{"compound": "W at the Σ9 (114)[1-10] symmetric tilt grain boundary in fcc Rh", "system": "substituting for Rh 1.7 Å from the boundary plane, one solute atom per 1.23 nm²", "method": "r2SCAN meta-GGA", "remark": "this method missed its lab check", "segregation energy from substitutional solution in bulk rhodium (negative when the solute is bound) [eV]": 0.07}